Simulation summary

PET-OMat-S (machine-learned potential) gives a Sn dopant on an In site (Sn_In) in Rh₂InSi (space group P4/mmm, no. 123) (1 in every 8 substituted) a substitution energy of 0.46 eV. HSE06 predicts that an Y dopant on a Ta site (Y_Ta) (site 2 of 2) in tantalum triselenide (TaSe₃) (space group P2₁/m, no. 11) (1 in every 8 substituted) (remark: doubtful: it includes the strain energy of another functional's geometry) has a substitution energy of -1.08 eV. MACE-MPA-0 (machine-learned potential) gives an Ir dopant on a Co site (Ir_Co) (4-fold site) in MgCo₆AsP₃ (space group P6̄m2, no. 187) (1 in every 18 substituted) a substitution energy of 0.48 eV. PBEsol predicts that a substitutional Nb dopant (Nb_Si) (site 2 of 3) in open-framework silicon (Si24) (1 in every 36 substituted) has a substitution energy of 3.11 eV. PBEsol predicts that Y substituting for Zr (4-fold site) in Zr3TiO8 (space group Fmm2) (1 in 6) (remark: doubtful: it relaxed to a cell whose proportions differ from the given one's by over 8%) has a substitution energy of 2.14 eV. HSE06 gives a N dopant on an O site (N_O) (site 3 of 6) in Sc₂ZnVO₆ (space group P1, no. 1) (1 in every 18 substituted) a substitution energy of 4.03 eV. LDA gives a Cd dopant on a Na site (Cd_Na) in rhombohedral sodium niobate (space group R3c, no. 161) (1 in every 8 substituted) (remark: doubtful: it includes the strain energy of another functional's geometry) a substitution energy of 2.38 eV. r²SCAN gives Ca substituting for Mg in Mg2ScNi9 (space group R-3m) (1 in 6) a substitution energy of 0.27 eV.